r2SCAN+rVV10//rev-vdW-DF2 run on loss of one Cl atom from adsorbed AlCl2 to the Mo(321) surface, leaving AlCl* and Cl* (remark: this method puts whole depositions too far uphill) finished: reaction energy with each species adsorbed separately = -0.92 eV
DD-r2SCAN run on wurtzite GaN (P63mc), interstitial W, net spin 1 μB at charge +3 and 2 μB at charge +2, in a metastable form at charge +2 (remark: such values missed their lab check) finished: free-to-bound emission linewidth at 0 K (electron capture in charge state +3) = 0.32 eV, emission linewidth at 0 K for hole capture by the +2 charge state = 0.36 eV
r2SCAN meta-GGA run on H2O/2OH defect from one additional water molecule in amorphous In-Ga-Zn-O (cation composition 1:2:1), mean over sites beside voids, Fermi level at the conduction band minimum, against water vapour (remark: a learned potential made the glass; not checked against measurements, and a related check on crystals missed; without dispersion) finished: formation energy (charge 0, as two hydroxyls) = -1.27 eV, formation energy (charge 0, as a whole molecule) = -0.73 eV
r2SCAN+rVV10 run on amorphous sp² network of BN, one NH3 molecule, at one cell's lowest site, centred 2.07 Å from the nearest atom of the undisturbed glass, closest contact N to B 1.62 Å, at rest (remark: the glass is a bond-switching model; for the intact gas, which may also react with the glass) finished: harmonic vibrational frequency of the guest's highest mode with the glass atoms frozen = 3410 1/cm, guest harm. vib. freq. (2nd highest, glass fixed) = 3320 1/cm, harmonic wavenumber ν̃ of the 3rd highest guest mode in a rigid glass matrix = 3240 1/cm, harmonic vibrational frequency of the guest's 4th highest mode with the glass atoms frozen = 1640 1/cm, harmonic vibrational frequency of the guest's 5th highest mode with the glass atoms frozen = 1580 1/cm, harmonic vibrational frequency of the guest's 6th highest mode with the glass atoms frozen = 1380 1/cm
r2SCAN+rVV10 run on aminated monoclinic HfO2(001), with 3.8 bridging NH2 and 3.8 bridging OH per nm², C atom (in C5H7O2; bonded to 3 H and C; one of 2 alike) of reacted acetylacetone (enol) (split into C5H7O2 (on Hf) and H (on N)), coverage 0.95 per nm² (remark: the surface is metastable, as it has a lower form; other products may be lower) finished: d(C–H) = 1.09 Å, bonded C–C distance = 1.50 Å, Δz above the uppermost heavy atom of the adsorbate-free surface = 1.9 Å
r2SCAN+rVV10 run on hydroxylated α-Al2O3(0001) (15.3 bridging OH per nm²) with adsorbed HBr, coverage 0.73 per nm², intact (remark: at best metastable, as a reacted form is lower in r2SCAN+rVV10) finished: net QTAIM charge of the adsorbate = -0.07 e, change in vacuum level on adsorption = 0.66 eV
r2SCAN meta-GGA run on amorphous indium gallium zinc oxide (In:Ga:Zn = 1:3:6 in atomic ratio) with interstitial fluorine, charge -1, as a fluoride ion, with F bonded to Zn at 2.06 Å, Ga at 2.17 Å, Zn at 2.19 Å, Zn at 2.37 Å (remark: a learned potential made the glass) finished: highest harmonic wavenumber of the defect with the host atoms frozen = 369 1/cm, Bader charge of that F = -0.82 e
LAK on r2SCAN geometries run on amorphous InGaZnO_x (In/Ga/Zn molar ratio 1/4/1), O atom (neighbours Ga at 1.82 Å (which has 3 O), Ga at 1.84 Å (4 O); 2.78 Å from the defect) at an O vacancy (charge 0; the missing O was bonded to 1 In and 2 Ga; nearest metals Ga at 1.6 Å, Ga at 1.7 Å, In at 2.0 Å, Ga at 3.0 Å and Ga at 3.3 Å) (remark: such values missed their lab check; a learned potential made the glass) finished: ¹⁷O quadrupolar coupling constant C_Q = 5.08 MHz, EFG tensor asymmetry = 0.23
PBEsol on HSE06 geometries run on β-trisilicon tetranitride, Mn-on-Si substitution (Mn(Si)), charge -1, spin 2, about Cs symmetry, nucleus: Si with 4 N at 1.69 to 1.74 Å, 3.04 Å from the atom with the most spin finished: Voronoi spin population of the atom = 0.017 electrons
ωB97M-V//ωB97X-D3(BJ) run on gas-phase fragmentation [Te(CF3)2]⁺ → [Te(CF3)]⁺ + CF3 (remark: not checked against measurements) finished: dissociation energy at 0 K = 2.08 eV
r2SCAN+rVV10 on rev-vdW-DF2 geometries run on TiO2 (anatase, (101) surface, no adsorbates), ordered monolayer of the phosphonic acid C12H27O3P (R-PO(OH)2 → RPO3H* + H*, R = dodecyl, H* on a surface anion), 5.17 molecules per nm², 2 per cell (remark: this kind of calculation missed its lab check; such changes were mostly too negative; protons moved, so the layer isn't quite the equation's product) finished: ΔΦ (vacuum level shift, no band bending) = -1.40 eV
ωB97X-D3(BJ) run on gaseous MoO2Cl(OiPr)⁻, doublet, anion of: chloro(isopropoxo)dioxomolybdenum finished: largest O–Mo–O bond angle = 116 °
HSE06 ΔSCF on r2SCAN+rVV10 geometries run on SiO2 (amorphous, dried, strained and exposed Si, free OH: 1.4/nm²), Cl atom (bonded to Mo; Cl-Mo 2.24 Å) of intact adsorbed MoOCl4, coverage 0.69 per nm² (remark: its lab check passed, but had no case like this; one small patch, and a learned potential made the glass; the surface is metastable, as it has a lower form; at best metastable, as a reacted form is lower; less sure, as electrons probably drifted into a level that the hole pulls down) finished: Cl 2p3/2 BE (vs. E_vac of the adsorbate-free surface, one-point calibration to experiment) = 206.13 eV
r2SCAN+rVV10 run on CHF3 adsorbed on fluorinated β-Ga2O3(010), with 2.9 terminal F and 8.7 bridging F per nm², coverage 0.73 per nm², intact (remark: not checked against measurements; the surface is metastable, as it has a lower form) finished: electronic adsorption energy ΔE_ads, exothermic negative = -0.66 eV
r2SCAN meta-GGA run on Al-enriched APB on (1 1 1) with fault vector 1/2[1 -1 1] in CsCl-type RuAl finished: excess volume per area (against the perfect crystal with as many atoms) = 0.24 Å, shortest Al–Al interatomic distance = 2.69 Å, nearest-neighbor Al-Ru distance (shortest) = 2.52 Å, shortest Ru–Ru interatomic distance = 2.59 Å
optB88-vdW on rev-vdW-DF2 geometries run on bare Ru(0001), ordered monolayer of the amine C4H11N (R-NH2 → RNH2*, R = butyl), 3.97 molecules per nm², 1 per cell (remark: not checked against measurements; noisy by about 0.05 eV) finished: bare-substrate work function = 5.32 eV
r2SCAN meta-GGA run on a-In-Zn-O (cation ratio In:Zn = 1:3), In atom (bonded to 6 O; 3.37 Å from the defect) at interstitial H (charge -1; as H on metal; nearest metals Zn at 1.6 Å, Zn at 1.9 Å, In at 2.9 Å, Zn at 3.0 Å and Zn at 3.0 Å) (remark: not checked against measurements; a learned potential made the glass; usually not the lowest form at this charge; without the cell's charged background, about 0.2 eV higher per unit of positive charge; with the core hole its sign may differ) finished: initial-state In 1s core-level shift (CLS) from the mean In binding energy in the defect-free film = -0.06 eV, initial-state In 1s core-level binding energy shift relative to the same atom in the defect-free structure = 0.09 eV
DD-r2SCAN run on 4H-carborundum, vacancy-N pair (V(Si)–N(C)), in its lowest form at each charge (remark: not checked against measurements) finished: relaxation volume at charge -2, Fermi level at the top of the valence band = 1.2 Å^3, relaxation volume in charge state -2 with the Fermi level at the conduction band minimum = 0.2 Å^3, formation energy shift per percent of tensile biaxial (001) strain, q = -2, at E_F = E_V = 24 meV/%, rate of change of the formation energy with uniaxial-stress tensile strain along [100], q = -2, Fermi energy at the valence band edge, lowest value over orientations = -22 meV/%, max. dE_f/dε over orientations (uniaxial stress ∥ [100], tensile ε > 0, q = -2, E_F = E_VBM) = 55 meV/%
ωB97X-D3(BJ) run on gaseous Se(SH)2, name: bis(sulfanyl)selenium finished: Se partial atomic charge (Hirshfeld) = 0.04 e, q_Hirshfeld per SH ligand = -0.02 e
TASK run on C40 niobium disilicide (P6222, hexagonal) (remark: not checked against measurements) finished: resistivity–mean free path product for transport along a, constant-λ approximation = 20.2 ×10⁻¹⁶ Ω m², ρ₀λ product along c (constant mean free path approximation) = 20.4 ×10⁻¹⁶ Ω m², direction-averaged ρ₀λ product (constant mean free path approximation) = 20.2 ×10⁻¹⁶ Ω m²
HSE06 hybrid DFT run on a-Al2O3 on a-SiO2, O atom (bonded to 2 Si at 1.58 to 1.62 Å with an angle of 137°; 0.8 Å into the amorphous SiO2 from the interface) in a stack (remark: one small model of the interface) finished: q_O (IAO, ground state) = -0.88 e
r2SCAN-D4/SMD//B3LYP-D4 with 12 explicit outer waters run on formation of [Ga(C2H7NO)(C2H8NO)(OH)(H2O)2]³⁺ from [Ga(C2H7NO)(H2O)4]³⁺ and C2H7NO in water with loss of H2O, ligand, in any protonation state: ethanolamine (remark: the same calculation in ωB97M-V/SMD missed its lab check; the method's mean absolute error on like measurements is 1.9 log units) finished: common logarithm of the equilibrium binding constant at 25 °C = 2.6
RPBE on r2SCAN+rVV10 geometries run on one Au atom on free-standing graphene with a trivacancy (remark: the same calculation in r2SCAN+rVV10 missed its lab check) finished: E_b at the lowest-energy site, relative to the free atom (positive = bound) = 3.01 eV, energy of the lowest-energy site referenced to the adatom on the pristine sheet = -3.22 eV
GGA-PBEsol run on zinc-blende aluminium arsenide, Si-on-Al substitution (Si(Al)), charge +1 finished: direction-independent on-site spring constant k of silicon = 11.8 eV/Å²